First-principles data

DFT (r2SCAN) run on Na2NiCrF7 [Imma] finished: maximum local spin moment = 2.410 Bohr magnetons